DFT results

Within rev-vdW-DF2, N_1 on clean GaN(10-10) (remark: the same calculation in r2SCAN+rVV10 missed its lab check on barriers; the adatom is metastable, as it's lower once it enters or rearranges the surface) is found to have a ΔE<sub>hop</sub>, easy direction of 2.152 eV.
Within DFT (LDA), rutile TiO2 ((101) film at +3% biaxial strain, space group P1, the ideal rutile cell's axes) (remark: not checked against measurements) is found to have a unit-cell edge length a of 4.629 angstrom, a b of 4.688 angstrom, a c lattice parameter of 2.902 angstrom, a V<sub>cell</sub>/Z of 31.45 Å3 and a maximum deviation from 90° of the angles between lattice vectors of 2.5 degrees.
Within DFT-HSE06, a Ti interstitial (Ti<sub>i</sub>) in β-Si<sub>3</sub>N<sub>4</sub> (charge 0, spin 1, about Ci symmetry, nucleus: Si with 4 N at 1.72 to 1.75 Å, 2.8 Å from the atom with the most spin, mean of 2 alike) (remark: this charge is never the stable one; the isotropic part lacks core polarization) is found to have a ²⁹Si a<sub>iso</sub> of -0.63 MHz and a ²⁹Si dipolar hyperfine coupling T (A∥ = a<sub>iso</sub> + 2T) of -1.18 MHz.
the Li + Ga system (two neutral atoms in free space) (ΔE = E<sub>pair</sub> − ΣE_atom, lowest electronic state identified) was studied in scalar-relativistic ωB97M-V (remark: not checked against measurements), where its interaction energy ΔE<sub>int</sub> at 1.3 Å equals 6.743 eV, its interaction energy ΔE<sub>int</sub> at 1.4 Å equals 4.702 eV, its interaction energy ΔE<sub>int</sub> at 1.5 Å equals 3.222 eV, its interaction energy ΔE<sub>int</sub> at 1.6 Å equals 2.148 eV, its interaction energy ΔE<sub>int</sub> at 1.8 Å equals 0.833 eV and its interaction energy ΔE<sub>int</sub> at 2 Å equals 0.065 eV.